{"formula": "Y12Pt6In", "sg": "Im-3", "xc": "DFT-r2SCAN", "volume per atom [Å3/atom]": 26.2}
{"formula": "NiNpSe3Tl", "sg": "P2_1/m, monoclinic", "xc": "r2SCAN+rVV10", "DOS at the Fermi level [per eV per atom]": 0.30}